Calculated properties

| Compound | Symmetry | Method | Result |
|---|---|---|---|
| LaPtNiSi$_2$ | I4mm | revPBE | V/N 17.9 Å³/atom |
| Sn$_3$STe$_2$ | I4/mmm | DFT-LDA | E$_f$ -0.27 eV per atom |